{"formula": "In replacing Hf near the interface of an amorphous HfO2 layer on amorphous InGaZnO4", "case": "2.1 Å deep in the a-HfO2 layer measured from interface 1, bonded to 7 O", "xc": "HSE06 hybrid DFT", "remark": "one site in one model; a metastable level; this method missed its lab check", "0/-1 CTL referenced to the VBM of amorphous InGaZnO4 [eV]": 1.32, "E_CBM(a-InGaZnO4) − ε(0/-1) [eV]": 1.31, "0/-1 CTL referenced to the VBM of amorphous HfO2 [eV]": 1.00, "E_CBM(a-HfO2) − ε(0/-1) [eV]": 4.56}
{"formula": "O vacancy with added SH near the a-SiO2/a-InGaZnO4 interface", "case": "distance from interface 1 into the amorphous InGaZnO4: 0.8 Å", "xc": "TASK", "remark": "one site in one model; the glass itself may hold the carrier; the passivant doesn't stay bonded at the defect; includes a wider rearrangement of the stack; an unsure charge correction; the same calculation in HSE06 missed its lab check", "+6/+5 CTL referenced to the VBM of amorphous InGaZnO4 [eV]": 0.62, "+5/+1 CTL referenced to the VBM of amorphous InGaZnO4 [eV]": 0.95}
{"formula": "N_O with added H near the a-Al2O3/a-InGaZnO4 interface", "case": "distance from interface 2 into the amorphous InGaZnO4: 0.6 Å", "xc": "HISS", "remark": "one site in one model; a metastable level in HSE06; the passivant doesn't stay bonded at the defect; includes a wider rearrangement of the stack; an unsure charge correction; the same calculation in HSE06 missed its lab check", "+6/+5 CTL referenced to the VBM of amorphous InGaZnO4 [eV]": 2.39, "+5/+4 CTL referenced to the VBM of amorphous InGaZnO4 [eV]": 1.85, "+3/+2 CTL referenced to the VBM of amorphous InGaZnO4 [eV]": 1.38}